Calculated properties

WV3Nb [C2/m] was studied in r2SCAN, where its Fermi-level density of states g(EF) in the presence of SOC equals 1.21 per eV per atom and its atomization energy per atom with SOC equals 5.56 eV/atom.